Simulation summary

According to DFT (PBEsol), NaZnP (space group P6₃/mmc, no. 194) has a D_calc of 3.35 g/cm³.
According to DFT (r2SCAN), CaF₂ (space group Fm3̄m, no. 225) has a D_calc of 3.22 g/cm³, a formation energy ΔE_cp relative to the most competing phases of -1389 meV/atom and an atomisation energy per atom of 5.53 eV atom⁻¹. In the lab, it shows a density of 3.18 g/cm³ (CaF2 type) and a cohesive energy of 370 kcal/mol (total bonding energy per mole of formula units).
According to r²SCAN, for the best-conducting or the mean polarisation, AcNi2As2 (space group I4/mmm) (remark: above a zero of ε1 at 1.81 eV that is too damped to count) has a lowest plasmon energy ħω_p (highest-conductivity or averaged polarization) of 14.89 eV.
According to phonons alone in r²SCAN, at 300 K, LaThB₄C₄ (space group P4/m, no. 83) has a mean free path of conduction electrons at 300 K with the r2SCAN meta-GGA of 7.6 nm.